In solute in the Σ19 (331)/[1$\bar{1}$0] symmetrical tilt grain boundary of fcc Cu, 1 solute atom per 1.11 nm² / DFT-PBEsol (remark: the same calculation in r2SCAN missed its lab check) / solute binding energy at the most stable site relative to a substitutional site in bulk Cu, negative if bound: -0.48 eV